DFT results

[GGA-PBE] Ga₄Na [No. 139], -3.6% (001) biaxial strain: electronic DOS in a window of about ±0.2 eV centered on the Fermi energy = 0.198 states/eV per atom, average in-plane stress (tensile positive) = -3.338 GPa
[PW91] AlB2-type B₂Ti [No. 191]: electronic DOS in a window of about ±0.2 eV centered on the Fermi energy = 0.127 states/eV per atom
[r²SCAN] K2Sn2CS [P3m1], +6.75% shear strain between [1-100] and [0001]: electronic DOS in a window of about ±0.2 eV centered on the Fermi energy = 0.667 states/eV per atom
[GGA-PBEsol] AgLa₃ [No. 194]: electronic DOS in a window of about ±0.2 eV centered on the Fermi energy = 1.288 states/eV per atom
[SCAN] NbO₄Si [No. 119]: electronic DOS in a window of about ±0.2 eV centered on the Fermi energy = 0.535 states/eV per atom
[GGA-PBE] N₂Nb₃ [No. 166], using the Hf₃N₂ cell parameters: electronic DOS in a window of about ±0.2 eV centered on the Fermi energy = 0.507 states/eV per atom
[GGA-PBEsol] Co2Si [P63/mmc], on the lattice of Pd2Si: electronic DOS in a window of about ±0.2 eV centered on the Fermi energy = 1.827 states/eV per atom, electron spin polarization in an energy window around EF = -62.31 %, maximum spin magnetic moment on a single atom = 1.334 μ_B
[rSCAN] Au2PbSnS5 [P3m1]: electronic DOS in a window of about ±0.2 eV centered on the Fermi energy = 0.527 states/eV per atom
[GGA-PBEsol] ordered Cd₀.₃₇₅Zn₀.₆₂₅ [No. 25], at a pressure of 6 GPa: electronic DOS in a window of about ±0.2 eV centered on the Fermi energy = 0.242 states/eV per atom
[GGA-PBEsol] Bi₂Cs [No. 227] (remark: doubtful: the k-mesh, or the interpolation on it, may be too coarse): electronic DOS in a window of about ±0.2 eV centered on the Fermi energy = 0.709 states/eV per atom
[GGA-PBEsol] Cu₂GaSr [No. 166], ε = +1% along [0001], all other strain components zero: electronic DOS in a window of about ±0.2 eV centered on the Fermi energy = 0.479 states/eV per atom, Fermi-surface average of vF = 6.258 10⁵ m/s, strain-induced change in total energy = 0.495 meV/atom, σ (uniaxial, tension positive) = 0.903 GPa
[vdW-DF-cx] VSiC2 [P63mc], -1.5% uniaxial strain along [1-100]: electronic DOS in a window of about ±0.2 eV centered on the Fermi energy = 0.493 states/eV per atom
[GGA-PBE] FeO₃Y [No. 221]: electronic DOS in a window of about ±0.2 eV centered on the Fermi energy = 0.490 states/eV per atom, electron spin polarization in an energy window around EF = -66.84 %, maximum spin magnetic moment on a single atom = 2.218 μ_B, VRH shear modulus G = 68.17 GPa, Hill Young's modulus EH = 179.4 GPa, elastic modulus C11 = 268.6 GPa
[AM05] CuRu [No. 221], using the TiRu cell parameters: electronic DOS in a window of about ±0.2 eV centered on the Fermi energy = 1.481 states/eV per atom, Fermi-surface average of vF = 3.319 10⁵ m/s, maximum spin magnetic moment on a single atom = 0.000 μ_B
[GGA-PBEsol] Cd [No. 139]: electronic DOS in a window of about ±0.2 eV centered on the Fermi energy = 0.298 states/eV per atom, Fermi-surface average of vF = 14.50 10⁵ m/s, elastic modulus C11 = 56.18 GPa, elastic modulus C12 = 56.75 GPa, elastic modulus C13 = 44.54 GPa, elastic modulus C33 = 144.0 GPa
[GGA-PBEsol] NiPdPt₂Si₄ [No. 6], applied [001]–[100] shear of +4.5%: electronic DOS in a window of about ±0.2 eV centered on the Fermi energy = 0.269 states/eV per atom, strain-induced change in total energy = 9.946 meV/atom, shear stress τ = 5.048 GPa